[r2SCAN+rVV10] Y2PtZn [P4/mmm]: cell volume per atom = 21.6 Å³/atom
[SCAN] Ni3TiGe2 [P63/mmc, No. 194] (remark: doubtful: it includes the strain energy of another functional's geometry): enthalpy of formation = -0.50 eV per atom
[rVV10] ordered Ta0.5Nb0.5O2 [R3m, No. 160]: DOS near EF (about ±0.2 eV) = 0.944 states/eV per atom
[r²SCAN] AgGe2P3 [Cc, No. 9]: average Ag-site bond length (4 nearest neighbors) = 2.448 Å
[SCAN+rVV10] CsNa2P [Pmmn]: me* = 0.17 m_e
[GGA-PBEsol] ordered SnSe0.25S0.75 [Pm, No. 6], -2.4% isotropic strain within the (010) plane: cell volume per atom = 23.1 Å³/atom
[r²SCAN] CsGeTaS5 [P-1, No. 2]: calculated energy band gap = 1.36 eV; vs experiment: CsGeTaS5 (triclinic): band gap = 1.99 eV
[r²SCAN] Pt4HfScSi2 [Amm2, No. 38]: cell volume per atom = 15.9 Å³/atom
[GGA-PBEsol] SnS2 [Fd-3m, No. 227]: K0 = 41 GPa; vs experiment: SnS2 (P-3m1): bulk modulus = 27.9 GPa
[DFT-LDA] BeHg3Te4 [R3m, No. 160]: calculated energy band gap = 0.00 eV
[r²SCAN] V2S3O9 [P1]: net magnetization = 0.00 μB per atom
[r²SCAN] C6H22Br4N2Sn [P-1, No. 2], at 4 GPa: harmonic mean of the directional hole effective masses = 2.151 m_e